| Crystal | Functional | Remark | Allen-Feldman thermal conductivity at 300 K [W/m·K] | Thermal diffusivity κ/(ρc) at 300 K [mm²/s] |
|---|---|---|---|---|
| amorphous Ge19Se49S32 | r²SCAN+rVV10 | a learned potential made the glass; this method failed its lab check; its conductivities tend to be low | 0.127 | 0.0985 |
| amorphous Al66Y34 oxide | r²SCAN+rVV10 | a learned potential made the glass; this method failed its lab check; its conductivities tend to be low | 1.05 | 0.445 |
| amorphous Si78N17O5 at 2.291 g/cm³ | r²SCAN+rVV10 | a learned potential made the glass; this method failed its lab check; its conductivities tend to be low | 0.736 | 0.437 |
| a-In0.57Ga0.33Al0.1O1.5 | r²SCAN+rVV10 | a learned potential made the glass; this method failed its lab check; its conductivities tend to be low | 0.783 | 0.314 |